Simulation summary

formula	symmetry	method	magnetic moment [μB per atom]
Cr2PaIO8	#65	DFT-r2SCAN	0.00
In2CrF5 (indium chromium fluoride)	#2	r2SCAN+U	0.38
intermetallic NiRuPt2	#47	DFT-r2SCAN	0.00
Ti4CrRu3	P4/mmm	DFT-r2SCAN	0.00